First-principles data

Within r2SCAN+SOC, Pd2B (space group Pnnm) (r2SCAN structure, axes c < a < b) is found to have a ballistic-limit conductance per cross-sectional area, current crossing the (001) plane of 0.428 ×10¹⁵ S/m², a ballistic-limit conductance per cross-sectional area, current crossing the (100) plane of 0.576 ×10¹⁵ S/m², a ballistic-limit conductance per cross-sectional area, current crossing the (010) plane of 0.849 ×10¹⁵ S/m², a ballistic-limit conductance per cross-sectional area, current crossing the (110) plane of 0.690 ×10¹⁵ S/m², a ballistic-limit conductance per cross-sectional area, current crossing the (101) plane of 0.516 ×10¹⁵ S/m² and a ballistic-limit conductance per cross-sectional area, current crossing the (011) plane of 0.543 ×10¹⁵ S/m².